KTl2BiBr6 (space group R3, No. 146); r2SCAN+rVV10; unsigned quadrupole coupling constant (QCC) of Bi: 4.25 MHz; max. NQR freq. (Bi): 0.708 MHz